Relaxed structures from a DFT study of HCO adsorbed on Rh(111) precovered with 1.3 hfac per nm²

They can include metastable forms and reference structures, such as a clean host or a free molecule. Learned potentials proposed many of the starting structures, and made any amorphous part.

A slab (C11F12H3O5Rh100), relaxed in rev-vdW-DF2 with the first 50 atoms held:
131
Lattice="13.4753 0 0 -6.7377 11.67 0 0 0 25" pbc="T T F"
Rh 0 1.556 6
Rh 2.695 1.556 6
Rh 5.39 1.556 6
Rh 8.085 1.556 6
Rh 10.78 1.556 6
Rh -1.347 3.89 6
Rh 1.348 3.89 6
Rh 4.043 3.89 6
Rh 6.738 3.89 6
Rh 9.433 3.89 6
Rh -2.695 6.224 6
Rh 0 6.224 6
Rh 2.695 6.224 6
Rh 5.39 6.224 6
Rh 8.085 6.224 6
Rh -4.043 8.558 6
Rh -1.347 8.558 6
Rh 1.348 8.558 6
Rh 4.043 8.558 6
Rh 6.738 8.558 6
Rh -5.39 10.892 6
Rh -2.695 10.892 6
Rh 0 10.892 6
Rh 2.695 10.892 6
Rh 5.39 10.892 6
Rh 1.348 0.778 8.2
Rh 4.043 0.778 8.2
Rh 6.738 0.778 8.2
Rh 9.433 0.778 8.2
Rh 12.128 0.778 8.2
Rh 0 3.112 8.2
Rh 2.695 3.112 8.2
Rh 5.39 3.112 8.2
Rh 8.085 3.112 8.2
Rh 10.78 3.112 8.2
Rh -1.347 5.446 8.2
Rh 1.348 5.446 8.2
Rh 4.043 5.446 8.2
Rh 6.738 5.446 8.2
Rh 9.433 5.446 8.2
Rh -2.695 7.78 8.2
Rh 0 7.78 8.2
Rh 2.695 7.78 8.2
Rh 5.39 7.78 8.2
Rh 8.085 7.78 8.2
Rh -4.043 10.114 8.2
Rh -1.347 10.114 8.2
Rh 1.348 10.114 8.2
Rh 4.043 10.114 8.2
Rh 6.738 10.114 8.2
Rh 8.08 0.005 10.344
Rh 5.383 4.659 10.345
Rh 2.698 9.333 10.345
Rh -0.001 0.01 10.352
Rh 2.693 0.004 10.371
Rh -1.347 2.332 10.378
Rh 1.366 2.328 10.421
Rh 4.04 2.324 10.361
Rh 6.74 2.324 10.35
Rh 9.445 2.328 10.372
Rh 2.689 4.639 10.397
Rh -2.694 4.668 10.353
Rh 0.01 4.666 10.377
Rh 8.056 4.651 10.394
Rh -4.036 7.003 10.351
Rh -1.322 6.986 10.391
Rh 1.349 6.99 10.364
Rh 4.035 6.992 10.352
Rh 6.732 7.001 10.351
Rh -2.686 9.345 10.385
Rh 0.02 9.321 10.391
Rh 5.357 9.326 10.396
Rh 8.08 9.341 10.353
Rh -1.363 11.655 10.37
Rh 4.044 11.664 10.35
Rh 5.432 1.535 12.545
Rh -0.001 1.558 12.522
Rh 8.096 1.572 12.508
Rh -1.376 3.913 12.518
Rh 9.411 3.917 12.52
Rh 4.063 3.953 12.536
Rh -2.709 6.24 12.526
Rh 8.095 6.246 12.527
Rh 5.424 6.264 12.506
Rh -4.054 8.543 12.519
Rh -1.343 8.556 12.522
Rh 6.734 8.563 12.522
Rh -5.43 10.874 12.516
Rh 0.018 10.912 12.517
Rh 10.786 1.621 12.587
Rh 1.356 3.895 12.572
Rh 6.716 3.905 12.602
Rh 2.72 6.22 12.551
Rh 4.017 8.546 12.579
Rh 1.353 8.642 12.559
Rh -2.69 10.877 12.582
Rh 2.707 10.937 12.599
Rh 5.389 10.887 12.618
Rh 2.715 1.54 12.742
Rh 0.012 6.244 12.766
O 5.292 3.604 14.247
C 4.013 11.284 14.162
O 2.598 8.29 14.252
O 10.826 0.852 14.511
C 5.084 2.241 14.466
C 2.394 6.925 14.478
O 1.055 4.186 14.56
O -2.997 11.168 14.566
C 3.626 1.945 14.664
C 0.938 6.63 14.685
C 3.072 0.623 14.754
C 0.382 5.308 14.759
H 3.968 10.535 14.982
H 3.051 2.752 15.136
H 0.378 7.428 15.187
F -1.568 4.022 15.291
F 4.635 6.754 15.333
F -5.597 10.988 15.307
F 7.307 2.187 15.368
F 0.993 1.476 15.643
C 6.036 1.753 15.574
C 3.333 6.475 15.611
C 1.844 0.43 15.661
F 6.078 0.411 15.685
C -0.837 5.104 15.672
F -1.667 6.173 15.701
F 3.243 5.162 15.885
F 3.023 7.15 16.75
F 5.637 2.251 16.772
F 2.253 0.251 16.936
F -0.417 4.877 16.935

A slab (C11F12H3O5Rh100), relaxed in rev-vdW-DF2 with the first 50 atoms held:
131
Lattice="13.4753 0 0 -6.7377 11.67 0 0 0 25" pbc="T T F"
Rh 0 1.556 6
Rh 2.695 1.556 6
Rh 5.39 1.556 6
Rh 8.085 1.556 6
Rh 10.78 1.556 6
Rh -1.347 3.89 6
Rh 1.348 3.89 6
Rh 4.043 3.89 6
Rh 6.738 3.89 6
Rh 9.433 3.89 6
Rh -2.695 6.224 6
Rh 0 6.224 6
Rh 2.695 6.224 6
Rh 5.39 6.224 6
Rh 8.085 6.224 6
Rh -4.043 8.558 6
Rh -1.347 8.558 6
Rh 1.348 8.558 6
Rh 4.043 8.558 6
Rh 6.738 8.558 6
Rh -5.39 10.892 6
Rh -2.695 10.892 6
Rh 0 10.892 6
Rh 2.695 10.892 6
Rh 5.39 10.892 6
Rh 1.348 0.778 8.2
Rh 4.043 0.778 8.2
Rh 6.738 0.778 8.2
Rh 9.433 0.778 8.2
Rh 12.128 0.778 8.2
Rh 0 3.112 8.2
Rh 2.695 3.112 8.2
Rh 5.39 3.112 8.2
Rh 8.085 3.112 8.2
Rh 10.78 3.112 8.2
Rh -1.347 5.446 8.2
Rh 1.348 5.446 8.2
Rh 4.043 5.446 8.2
Rh 6.738 5.446 8.2
Rh 9.433 5.446 8.2
Rh -2.695 7.78 8.2
Rh 0 7.78 8.2
Rh 2.695 7.78 8.2
Rh 5.39 7.78 8.2
Rh 8.085 7.78 8.2
Rh -4.043 10.114 8.2
Rh -1.347 10.114 8.2
Rh 1.348 10.114 8.2
Rh 4.043 10.114 8.2
Rh 6.738 10.114 8.2
Rh 1.351 2.331 10.341
Rh -0.002 4.67 10.35
Rh -1.347 6.998 10.349
Rh -2.701 9.333 10.346
Rh 5.384 0.006 10.354
Rh 8.092 0.002 10.353
Rh -1.334 2.318 10.387
Rh 4.015 2.33 10.4
Rh 6.732 2.341 10.355
Rh 9.44 2.344 10.384
Rh 2.703 4.665 10.351
Rh 5.385 4.671 10.36
Rh 8.082 4.674 10.373
Rh 10.761 4.656 10.365
Rh 1.364 6.997 10.385
Rh 4.049 7.001 10.372
Rh 6.757 6.995 10.421
Rh 9.429 6.996 10.363
Rh -0.028 9.321 10.396
Rh 2.697 9.335 10.355
Rh 5.401 9.334 10.378
Rh 8.079 9.311 10.399
Rh -4.046 11.667 10.355
Rh 4.067 11.653 10.391
Rh 6.739 11.658 10.361
Rh 8.074 1.543 12.521
Rh -0.002 1.637 12.549
Rh 5.382 1.576 12.523
Rh 10.783 1.554 12.521
Rh -1.348 3.911 12.515
Rh 1.322 3.93 12.493
Rh 6.717 3.875 12.522
Rh -2.652 6.21 12.545
Rh 0.01 6.236 12.513
Rh 5.403 6.235 12.513
Rh -4.021 8.631 12.537
Rh 1.328 8.58 12.521
Rh 4.009 8.575 12.52
Rh -2.663 10.944 12.509
Rh 0.008 10.92 12.529
Rh 2.68 10.904 12.527
Rh 2.666 1.578 12.585
Rh 9.438 3.879 12.582
Rh 2.692 6.253 12.601
Rh -1.367 8.578 12.601
Rh 6.748 8.567 12.572
Rh -5.363 10.901 12.554
Rh 4.031 3.929 12.696
Rh 8.109 6.216 12.749
Rh 5.399 10.908 12.766
O -2.786 8.286 14.246
O 1.23 1.31 14.252
C 3.616 4.577 14.463
C -2.99 6.923 14.465
C -5.698 11.613 14.478
O 9.153 4.177 14.571
O 3.009 5.656 14.637
O 6.457 8.862 14.564
C 9.029 6.624 14.664
C 6.324 11.306 14.684
C 8.483 5.3 14.762
C 5.777 9.981 14.76
H 8.453 7.429 15.139
H 12.495 0.431 15.185
F 3.836 8.683 15.295
F -3.457 11.463 15.337
H 3.901 3.992 15.365
F 6.594 3.964 15.379
F -0.772 6.884 15.379
C -2.04 6.44 15.577
C -4.756 11.17 15.611
F -1.988 5.099 15.689
C 7.273 5.104 15.69
F 6.391 6.127 15.654
C 4.56 9.771 15.673
F 3.723 10.834 15.702
F -4.832 9.855 15.881
F 1.663 0.167 16.752
F -2.451 6.934 16.773
F 4.981 9.547 16.937
F 7.7 4.974 16.965

A slab (C11F12H3O5Rh100), relaxed in rev-vdW-DF2 with the first 50 atoms held:
131
Lattice="13.4753 0 0 -6.7377 11.67 0 0 0 25" pbc="T T F"
Rh 0 1.556 6
Rh 2.695 1.556 6
Rh 5.39 1.556 6
Rh 8.085 1.556 6
Rh 10.78 1.556 6
Rh -1.347 3.89 6
Rh 1.348 3.89 6
Rh 4.043 3.89 6
Rh 6.738 3.89 6
Rh 9.433 3.89 6
Rh -2.695 6.224 6
Rh 0 6.224 6
Rh 2.695 6.224 6
Rh 5.39 6.224 6
Rh 8.085 6.224 6
Rh -4.043 8.558 6
Rh -1.347 8.558 6
Rh 1.348 8.558 6
Rh 4.043 8.558 6
Rh 6.738 8.558 6
Rh -5.39 10.892 6
Rh -2.695 10.892 6
Rh 0 10.892 6
Rh 2.695 10.892 6
Rh 5.39 10.892 6
Rh 1.348 0.778 8.2
Rh 4.043 0.778 8.2
Rh 6.738 0.778 8.2
Rh 9.433 0.778 8.2
Rh 12.128 0.778 8.2
Rh 0 3.112 8.2
Rh 2.695 3.112 8.2
Rh 5.39 3.112 8.2
Rh 8.085 3.112 8.2
Rh 10.78 3.112 8.2
Rh -1.347 5.446 8.2
Rh 1.348 5.446 8.2
Rh 4.043 5.446 8.2
Rh 6.738 5.446 8.2
Rh 9.433 5.446 8.2
Rh -2.695 7.78 8.2
Rh 0 7.78 8.2
Rh 2.695 7.78 8.2
Rh 5.39 7.78 8.2
Rh 8.085 7.78 8.2
Rh -4.043 10.114 8.2
Rh -1.347 10.114 8.2
Rh 1.348 10.114 8.2
Rh 4.043 10.114 8.2
Rh 6.738 10.114 8.2
Rh 4.034 2.326 10.345
Rh 0.005 9.334 10.346
Rh 2.673 0.017 10.412
Rh 1.337 2.336 10.352
Rh 6.744 2.327 10.354
Rh 9.445 2.318 10.374
Rh 12.12 2.325 10.375
Rh -2.692 4.681 10.357
Rh -0.002 4.691 10.367
Rh 2.689 4.672 10.36
Rh 5.37 4.657 10.383
Rh 8.092 4.672 10.351
Rh -4.042 7.035 10.393
Rh -1.34 7.017 10.41
Rh 1.355 6.995 10.372
Rh 4.02 6.989 10.391
Rh 6.733 6.996 10.357
Rh -5.383 9.342 10.372
Rh -2.701 9.341 10.361
Rh 2.703 9.33 10.352
Rh 5.393 9.329 10.354
Rh -6.727 11.667 10.383
Rh -1.352 11.667 10.352
Rh 1.328 11.655 10.393
Rh 4.045 11.654 10.355
Rh -0.009 1.561 12.51
Rh 5.443 1.556 12.506
Rh 8.083 1.557 12.521
Rh -1.353 3.895 12.526
Rh 1.312 3.868 12.546
Rh 4.113 3.851 12.541
Rh 6.773 3.897 12.519
Rh 9.425 3.9 12.526
Rh -2.705 6.216 12.524
Rh 5.408 6.203 12.522
Rh 8.09 6.209 12.534
Rh -1.289 8.534 12.531
Rh 4.062 8.528 12.515
Rh 6.723 8.534 12.516
Rh 1.401 8.565 12.506
Rh -2.679 10.928 12.549
Rh 2.723 1.588 12.584
Rh 10.782 1.603 12.592
Rh 0.003 6.205 12.584
Rh -5.395 10.899 12.583
Rh 0.013 10.859 12.587
Rh 2.719 10.879 12.621
Rh 5.381 10.863 12.613
Rh 2.709 6.192 12.755
Rh -4.029 8.562 12.754
O 3.179 2.948 14.246
O -0.962 9.768 14.242
C 4.051 11.254 14.174
O 10.818 0.828 14.51
C 2.096 3.802 14.462
C -2.24 10.278 14.471
O 0.424 6.391 14.565
O -5.302 10.474 14.567
C 2.572 5.207 14.677
C -3.227 9.166 14.673
C 1.73 6.366 14.764
C -4.651 9.34 14.762
H 4.055 10.521 15.008
H 3.547 5.277 15.174
H -2.811 8.28 15.167
F 5.489 0.624 15.323
F 0.883 1.914 15.316
F 6.748 8.279 15.321
F 1.665 8.697 15.317
C 1.189 3.215 15.559
C -2.171 11.329 15.593
F 0.03 3.889 15.694
F 8.572 7.124 15.693
C 2.206 7.506 15.68
F 3.555 7.656 15.689
C 8.058 8.376 15.681
F 3.392 0.264 15.82
F -1.783 10.731 16.75
F 1.829 3.256 16.755
F 1.816 7.259 16.948
F 8.087 8.843 16.947

A slab (C11F12H3O5Rh100), relaxed in rev-vdW-DF2 with the first 50 atoms held:
131
Lattice="13.4753 0 0 -6.7377 11.67 0 0 0 25" pbc="T T F"
Rh 0 1.556 6
Rh 2.695 1.556 6
Rh 5.39 1.556 6
Rh 8.085 1.556 6
Rh 10.78 1.556 6
Rh -1.347 3.89 6
Rh 1.348 3.89 6
Rh 4.043 3.89 6
Rh 6.738 3.89 6
Rh 9.433 3.89 6
Rh -2.695 6.224 6
Rh 0 6.224 6
Rh 2.695 6.224 6
Rh 5.39 6.224 6
Rh 8.085 6.224 6
Rh -4.043 8.558 6
Rh -1.347 8.558 6
Rh 1.348 8.558 6
Rh 4.043 8.558 6
Rh 6.738 8.558 6
Rh -5.39 10.892 6
Rh -2.695 10.892 6
Rh 0 10.892 6
Rh 2.695 10.892 6
Rh 5.39 10.892 6
Rh 1.348 0.778 8.2
Rh 4.043 0.778 8.2
Rh 6.738 0.778 8.2
Rh 9.433 0.778 8.2
Rh 12.128 0.778 8.2
Rh 0 3.112 8.2
Rh 2.695 3.112 8.2
Rh 5.39 3.112 8.2
Rh 8.085 3.112 8.2
Rh 10.78 3.112 8.2
Rh -1.347 5.446 8.2
Rh 1.348 5.446 8.2
Rh 4.043 5.446 8.2
Rh 6.738 5.446 8.2
Rh 9.433 5.446 8.2
Rh -2.695 7.78 8.2
Rh 0 7.78 8.2
Rh 2.695 7.78 8.2
Rh 5.39 7.78 8.2
Rh 8.085 7.78 8.2
Rh -4.043 10.114 8.2
Rh -1.347 10.114 8.2
Rh 1.348 10.114 8.2
Rh 4.043 10.114 8.2
Rh 6.738 10.114 8.2
Rh 4.049 2.335 10.345
Rh 2.703 4.674 10.349
Rh -5.383 9.332 10.35
Rh 10.771 0.002 10.356
Rh 13.469 -0.001 10.37
Rh 1.371 2.317 10.393
Rh 6.726 2.334 10.412
Rh 9.426 2.32 10.364
Rh 12.124 2.326 10.363
Rh 8.067 4.648 10.373
Rh 0 4.665 10.351
Rh 5.397 4.676 10.37
Rh 10.777 4.665 10.354
Rh -1.349 7.018 10.384
Rh 1.353 7.01 10.352
Rh 4.073 6.995 10.389
Rh 6.739 6.999 10.364
Rh 9.431 6.994 10.354
Rh -2.702 9.309 10.409
Rh -0.007 9.341 10.37
Rh 2.706 9.336 10.359
Rh 5.408 9.345 10.416
Rh -4.04 11.661 10.35
Rh -1.346 11.661 10.355
Rh 1.322 11.658 10.389
Rh 0.031 1.591 12.514
Rh 5.384 1.621 12.532
Rh 8.096 1.552 12.525
Rh -1.342 3.9 12.528
Rh 1.34 3.915 12.517
Rh 4.01 3.936 12.504
Rh 9.463 3.882 12.523
Rh -2.677 6.202 12.519
Rh 0.012 6.212 12.519
Rh 2.68 6.238 12.521
Rh 8.129 6.196 12.549
Rh 1.369 8.548 12.509
Rh 4.043 8.56 12.521
Rh -5.399 10.936 12.507
Rh -2.732 10.886 12.545
Rh 2.674 10.885 12.512
Rh 2.72 1.58 12.598
Rh 6.757 3.897 12.586
Rh -1.36 8.549 12.586
Rh -4.074 8.556 12.587
Rh 6.745 8.631 12.551
Rh 5.375 10.909 12.599
Rh 10.797 1.56 12.708
Rh 5.408 6.243 12.756
Rh -0.014 10.902 12.75
O 4.134 1.286 14.237
O 7.987 8.274 14.248
C 11.152 0.88 14.474
C 7.788 6.91 14.466
C -2.401 11.593 14.466
O 6.394 4.173 14.567
O -1.02 8.853 14.567
O 5.036 11.478 14.644
C 6.333 6.622 14.676
C -0.943 11.304 14.669
C 5.753 5.312 14.764
C -0.371 9.989 14.757
H 6.348 0.443 15.161
H 5.784 7.432 15.173
F 3.76 4.093 15.292
F -3.456 6.822 15.347
F 1.601 8.745 15.322
F -4.642 11.431 15.321
H 10.804 1.426 15.378
C 8.742 6.424 15.572
C -3.342 11.124 15.589
C 4.524 5.149 15.672
F 8.75 5.081 15.705
F 3.73 6.246 15.696
C 0.85 9.819 15.676
F 1.666 10.905 15.685
F -3.269 9.805 15.819
F 3.717 0.093 16.745
F 8.366 6.948 16.766
F 4.931 4.912 16.939
F 0.434 9.616 16.944

A slab (C10F12H2O4Rh100), relaxed in rev-vdW-DF2 with the first 50 atoms held:
128
Lattice="13.4753 0 0 -6.7377 11.67 0 0 0 25" pbc="T T F"
Rh 0 1.556 6
Rh 2.695 1.556 6
Rh 5.39 1.556 6
Rh 8.085 1.556 6
Rh 10.78 1.556 6
Rh -1.347 3.89 6
Rh 1.348 3.89 6
Rh 4.043 3.89 6
Rh 6.738 3.89 6
Rh 9.433 3.89 6
Rh -2.695 6.224 6
Rh 0 6.224 6
Rh 2.695 6.224 6
Rh 5.39 6.224 6
Rh 8.085 6.224 6
Rh -4.043 8.558 6
Rh -1.347 8.558 6
Rh 1.348 8.558 6
Rh 4.043 8.558 6
Rh 6.738 8.558 6
Rh -5.39 10.892 6
Rh -2.695 10.892 6
Rh 0 10.892 6
Rh 2.695 10.892 6
Rh 5.39 10.892 6
Rh 1.348 0.778 8.2
Rh 4.043 0.778 8.2
Rh 6.738 0.778 8.2
Rh 9.433 0.778 8.2
Rh 12.128 0.778 8.2
Rh 0 3.112 8.2
Rh 2.695 3.112 8.2
Rh 5.39 3.112 8.2
Rh 8.085 3.112 8.2
Rh 10.78 3.112 8.2
Rh -1.347 5.446 8.2
Rh 1.348 5.446 8.2
Rh 4.043 5.446 8.2
Rh 6.738 5.446 8.2
Rh 9.433 5.446 8.2
Rh -2.695 7.78 8.2
Rh 0 7.78 8.2
Rh 2.695 7.78 8.2
Rh 5.39 7.78 8.2
Rh 8.085 7.78 8.2
Rh -4.043 10.114 8.2
Rh -1.347 10.114 8.2
Rh 1.348 10.114 8.2
Rh 4.043 10.114 8.2
Rh 6.738 10.114 8.2
Rh 10.781 0.005 10.347
Rh 5.382 4.662 10.348
Rh 2.695 9.332 10.346
Rh 0.005 0.005 10.352
Rh 2.697 0.006 10.371
Rh 8.078 0.001 10.352
Rh -1.334 2.343 10.358
Rh 1.373 2.332 10.424
Rh 4.04 2.327 10.363
Rh 6.732 2.328 10.351
Rh 9.429 2.34 10.354
Rh 2.688 4.642 10.4
Rh -2.695 4.67 10.356
Rh 0.012 4.669 10.378
Rh 8.053 4.655 10.395
Rh -4.035 7.002 10.354
Rh -1.323 6.985 10.393
Rh 1.348 6.991 10.362
Rh 4.036 6.994 10.354
Rh 6.733 7.002 10.353
Rh -5.391 9.34 10.354
Rh -2.687 9.345 10.385
Rh 0.014 9.32 10.389
Rh 5.361 9.324 10.395
Rh -1.367 11.657 10.368
Rh -0.02 1.548 12.528
Rh 5.434 1.538 12.548
Rh 8.11 1.566 12.516
Rh 10.787 1.571 12.52
Rh -1.385 3.887 12.521
Rh 9.418 3.899 12.522
Rh 4.061 3.96 12.537
Rh -2.708 6.231 12.528
Rh 8.096 6.245 12.526
Rh 5.423 6.273 12.51
Rh -4.055 8.543 12.522
Rh -1.343 8.555 12.523
Rh 6.733 8.567 12.522
Rh -5.422 10.878 12.517
Rh 0.007 10.912 12.518
Rh 5.384 10.914 12.52
Rh 2.705 10.952 12.509
Rh 1.351 3.896 12.574
Rh 6.72 3.904 12.603
Rh 2.724 6.232 12.551
Rh 1.35 8.646 12.551
Rh 4.02 8.588 12.598
Rh -2.691 10.88 12.583
Rh 2.713 1.544 12.743
Rh 0.009 6.242 12.765
O 5.291 3.611 14.247
O 2.591 8.309 14.244
C 5.084 2.249 14.467
C 2.395 6.943 14.473
O 1.06 4.199 14.563
O -2.991 11.174 14.566
C 3.626 1.951 14.663
C 0.94 6.643 14.68
C 3.076 0.628 14.755
C 0.385 5.321 14.758
H 3.05 2.756 15.136
H 0.377 7.442 15.179
F -1.563 4.036 15.299
F 4.638 6.773 15.324
F -5.598 10.996 15.297
F 7.3 2.208 15.385
C 6.031 1.764 15.581
C 3.337 6.495 15.605
C 1.851 0.429 15.664
F 6.081 0.423 15.689
F 1.006 1.481 15.662
C -0.831 5.12 15.674
F -1.661 6.188 15.701
F 3.248 5.18 15.875
F 3.028 7.166 16.744
F 5.619 2.256 16.777
F 2.263 0.231 16.935
F -0.409 4.896 16.937
